## SnPd in Pnma, r2SCAN structure, axes b < a < c
HSE06 + Boltzmann transport with a constant mean free path results
remark: not checked against measurements
transverse ordinary magnetoresistance Δρ/ρ0 (three-axis mean, B × mean free path = 100 T·nm): 1.6 %
transverse ordinary magnetoresistance Δρ/ρ0 (three-axis mean, B × mean free path = 1000 T·nm): 33 %
longitudinal orbital magnetoresistance Δρ/ρ at Bℓ = 100 T nm, averaged over three axes: 0.49 %
longitudinal orbital magnetoresistance Δρ/ρ at Bℓ = 1000 T nm, averaged over three axes: 10 %

## MoGe2 in Pnma, r2SCAN structure, axes b < a < c
HSE06 + Boltzmann transport with a constant mean free path results
remark: not checked against measurements; its Fermi surface is small, so slight doping could change this greatly
transverse ordinary magnetoresistance Δρ/ρ0 (three-axis mean, B × mean free path = 100 T·nm): 4.5 %
transverse ordinary magnetoresistance Δρ/ρ0 (three-axis mean, B × mean free path = 1000 T·nm): 150 %
longitudinal orbital magnetoresistance Δρ/ρ at Bℓ = 100 T nm, averaged over three axes: 1.7 %
longitudinal orbital magnetoresistance Δρ/ρ at Bℓ = 1000 T nm, averaged over three axes: 16 %

## hexagonal PbPt, r2SCAN structure
LAK + Boltzmann transport with a constant mean free path results
remark: not checked against measurements
transverse ordinary magnetoresistance Δρ/ρ0 (three-axis mean, B × mean free path = 100 T·nm): 0.82 %
transverse ordinary magnetoresistance Δρ/ρ0 (three-axis mean, B × mean free path = 1000 T·nm): 27 %
longitudinal orbital magnetoresistance Δρ/ρ at Bℓ = 100 T nm, averaged over three axes: 0.45 %
longitudinal orbital magnetoresistance Δρ/ρ at Bℓ = 1000 T nm, averaged over three axes: 14 %

## bcc Li, r2SCAN structure
HSE06 + Boltzmann transport with a constant mean free path results
remark: not checked against measurements
transverse ordinary magnetoresistance Δρ/ρ0 (three-axis mean, B × mean free path = 100 T·nm): 0.001 %
transverse ordinary magnetoresistance Δρ/ρ0 (three-axis mean, B × mean free path = 1000 T·nm): 0.095 %
longitudinal orbital magnetoresistance Δρ/ρ at Bℓ = 100 T nm, averaged over three axes: 0.001 %
longitudinal orbital magnetoresistance Δρ/ρ at Bℓ = 1000 T nm, averaged over three axes: 0.080 %

## Sc2BC2 in I4/mmm, r2SCAN structure
r2SCAN + Boltzmann transport with a constant mean free path results
remark: not checked against measurements
transverse ordinary magnetoresistance Δρ/ρ0 (three-axis mean, B × mean free path = 100 T·nm): 0.71 %
transverse ordinary magnetoresistance Δρ/ρ0 (three-axis mean, B × mean free path = 1000 T·nm): 16 %
longitudinal orbital magnetoresistance Δρ/ρ at Bℓ = 100 T nm, averaged over three axes: 0.31 %
longitudinal orbital magnetoresistance Δρ/ρ at Bℓ = 1000 T nm, averaged over three axes: 9.0 %

## Hf9Ni11 in I4/m, r2SCAN structure
r2SCAN + Boltzmann transport with a constant mean free path results
remark: not checked against measurements
transverse ordinary magnetoresistance Δρ/ρ0 (three-axis mean, B × mean free path = 100 T·nm): 4.5 %
transverse ordinary magnetoresistance Δρ/ρ0 (three-axis mean, B × mean free path = 1000 T·nm): 110 %
longitudinal orbital magnetoresistance Δρ/ρ at Bℓ = 100 T nm, averaged over three axes: 2.1 %
longitudinal orbital magnetoresistance Δρ/ρ at Bℓ = 1000 T nm, averaged over three axes: 34 %

## Ni3Ca2Ge2 in Pmma, r2SCAN structure, axes b < c < a
HSE06 + Boltzmann transport with a constant mean free path results
remark: not checked against measurements
transverse ordinary magnetoresistance Δρ/ρ0 (three-axis mean, B × mean free path = 100 T·nm): 2.4 %
transverse ordinary magnetoresistance Δρ/ρ0 (three-axis mean, B × mean free path = 1000 T·nm): 59 %
longitudinal orbital magnetoresistance Δρ/ρ at Bℓ = 100 T nm, averaged over three axes: 1.2 %
longitudinal orbital magnetoresistance Δρ/ρ at Bℓ = 1000 T nm, averaged over three axes: 16 %

## Sn2La in Cmmm, r2SCAN structure, axes a < c < b
r2SCAN with spin–orbit coupling + Boltzmann transport with a constant mean free path results
remark: not checked against measurements
transverse ordinary magnetoresistance Δρ/ρ0 (three-axis mean, B × mean free path = 100 T·nm): 2.3 %
transverse ordinary magnetoresistance Δρ/ρ0 (three-axis mean, B × mean free path = 1000 T·nm): 49 %
longitudinal orbital magnetoresistance Δρ/ρ at Bℓ = 100 T nm, averaged over three axes: 1.0 %
longitudinal orbital magnetoresistance Δρ/ρ at Bℓ = 1000 T nm, averaged over three axes: 16 %

## Sn2AgLi2 in I41/amd, r2SCAN structure
r2SCAN + Boltzmann transport with a constant mean free path results
remark: not checked against measurements
transverse ordinary magnetoresistance Δρ/ρ0 (three-axis mean, B × mean free path = 100 T·nm): 1.9 %
transverse ordinary magnetoresistance Δρ/ρ0 (three-axis mean, B × mean free path = 1000 T·nm): 47 %
longitudinal orbital magnetoresistance Δρ/ρ at Bℓ = 100 T nm, averaged over three axes: 0.72 %
longitudinal orbital magnetoresistance Δρ/ρ at Bℓ = 1000 T nm, averaged over three axes: 11 %

## In2NiCa in Cmcm, r2SCAN structure, axes a < c < b
HSE06 + Boltzmann transport with a constant mean free path results
remark: not checked against measurements
transverse ordinary magnetoresistance Δρ/ρ0 (three-axis mean, B × mean free path = 100 T·nm): 2.5 %
transverse ordinary magnetoresistance Δρ/ρ0 (three-axis mean, B × mean free path = 1000 T·nm): 53 %
longitudinal orbital magnetoresistance Δρ/ρ at Bℓ = 100 T nm, averaged over three axes: 0.82 %
longitudinal orbital magnetoresistance Δρ/ρ at Bℓ = 1000 T nm, averaged over three axes: 19 %

## In2Bi in P63/mmc, r2SCAN structure
r2SCAN with spin–orbit coupling + Boltzmann transport with a constant mean free path results
remark: not checked against measurements; without dispersion, so weakly bound layers or chains may lie too far apart
transverse ordinary magnetoresistance Δρ/ρ0 (three-axis mean, B × mean free path = 100 T·nm): 3.9 %
transverse ordinary magnetoresistance Δρ/ρ0 (three-axis mean, B × mean free path = 1000 T·nm): 79 %
longitudinal orbital magnetoresistance Δρ/ρ at Bℓ = 100 T nm, averaged over three axes: 1.2 %
longitudinal orbital magnetoresistance Δρ/ρ at Bℓ = 1000 T nm, averaged over three axes: 19 %

## SnAuCu in I4/mmm, r2SCAN structure
LAK + Boltzmann transport with a constant mean free path results
remark: not checked against measurements
transverse ordinary magnetoresistance Δρ/ρ0 (three-axis mean, B × mean free path = 100 T·nm): 1.8 %
transverse ordinary magnetoresistance Δρ/ρ0 (three-axis mean, B × mean free path = 1000 T·nm): 39 %
longitudinal orbital magnetoresistance Δρ/ρ at Bℓ = 100 T nm, averaged over three axes: 0.66 %
longitudinal orbital magnetoresistance Δρ/ρ at Bℓ = 1000 T nm, averaged over three axes: 12 %

## PdSc2 in Fd-3m, r2SCAN structure
HSE06 + Boltzmann transport with a constant mean free path results
remark: not checked against measurements; it has a gap, or nearly one, in some functional, so may be no metal
transverse ordinary magnetoresistance Δρ/ρ0 (three-axis mean, B × mean free path = 100 T·nm): 1.7 %
transverse ordinary magnetoresistance Δρ/ρ0 (three-axis mean, B × mean free path = 1000 T·nm): 38 %
longitudinal orbital magnetoresistance Δρ/ρ at Bℓ = 100 T nm, averaged over three axes: 0.94 %
longitudinal orbital magnetoresistance Δρ/ρ at Bℓ = 1000 T nm, averaged over three axes: 16 %

## hexagonal close-packed Na, r2SCAN structure
LAK + Boltzmann transport with a constant mean free path results
remark: not checked against measurements
transverse ordinary magnetoresistance Δρ/ρ0 (three-axis mean, B × mean free path = 100 T·nm): 0.00 %
transverse ordinary magnetoresistance Δρ/ρ0 (three-axis mean, B × mean free path = 1000 T·nm): 0.002 %
longitudinal orbital magnetoresistance Δρ/ρ at Bℓ = 100 T nm, averaged over three axes: 0.00 %
longitudinal orbital magnetoresistance Δρ/ρ at Bℓ = 1000 T nm, averaged over three axes: 0.001 %

## CuS2 in Pnnm, r2SCAN structure, axes c < a < b
r2SCAN + Boltzmann transport with a constant mean free path results
remark: not checked against measurements
transverse ordinary magnetoresistance Δρ/ρ0 (three-axis mean, B × mean free path = 100 T·nm): 0.33 %
transverse ordinary magnetoresistance Δρ/ρ0 (three-axis mean, B × mean free path = 1000 T·nm): 12 %
longitudinal orbital magnetoresistance Δρ/ρ at Bℓ = 100 T nm, averaged over three axes: 0.19 %
longitudinal orbital magnetoresistance Δρ/ρ at Bℓ = 1000 T nm, averaged over three axes: 6.6 %

## TaNiB2 in Pnma, r2SCAN structure, axes b < a < c
HSE06 + Boltzmann transport with a constant mean free path results
remark: not checked against measurements
transverse ordinary magnetoresistance Δρ/ρ0 (three-axis mean, B × mean free path = 100 T·nm): 1.8 %
transverse ordinary magnetoresistance Δρ/ρ0 (three-axis mean, B × mean free path = 1000 T·nm): 37 %
longitudinal orbital magnetoresistance Δρ/ρ at Bℓ = 100 T nm, averaged over three axes: 0.71 %
longitudinal orbital magnetoresistance Δρ/ρ at Bℓ = 1000 T nm, averaged over three axes: 15 %